{"formula": "cubic boron arsenide", "sg": "F-43m", "case": "C_As–As_B complex, -1 charge state, C_3v configuration", "xc": "r2SCAN", "remark": "the cell may be too small; may depend on the cell's size and k-points", "⟨d(C–B)⟩ over 3 B neighbors of the defect C [Å]": 1.644, "net μ_spin [Bohr magnetons]": 0}